{"compound": "Hf3Ru2Cu", "space_group": "P4/mmm", "method": "DFT-PBEsol", "electronic density of states near the Fermi level (within about 0.2 eV) [states/eV per atom]": 0.517, "arithmetic mean of the Voigt and Reuss shear moduli [GPa]": 81.33, "VRH-averaged elastic modulus E [GPa]": 212.4, "single-crystal elastic constant C11 [GPa]": 320.1, "single-crystal elastic constant C12 [GPa]": 122.7, "single-crystal elastic constant C13 [GPa]": 124.2}